According to the learned potential PET-OMATPES, at its own relaxed structure and not DFT's, TlLa<sub>2</sub>NiO<sub>5</sub> (space group P4/mbm) has a MLIP-relaxed volume of 15.01 Å³ per atom, a formation energy ΔE<sub>f</sub> with structures relaxed and evaluated by a machine-learned interatomic potential of -2.411 eV per atom and a formation energy with respect to competing phases, with relaxations and energies from the same ML interatomic potential of 115 meV per atom. According to r²SCAN, WCrSi (space group Cmcm) has a B<sub>0</sub> of 252 GPa. According to PBE, Cu has an enthalpy of formation of 0.0 eV per atom. At the r²SCAN level, Li<sub>2</sub>PtSn (space group F-43m) shows a mean atomic volume of 16 Å³ per atom.